formula, symmetry, functional, E_form [eV per atom]
Li11AuZr4Nb4Te8O48, P1, r2SCANh, -2.08
MgV2F12, "P-3, no. 147", r2SCAN+U+rVV10, -3.01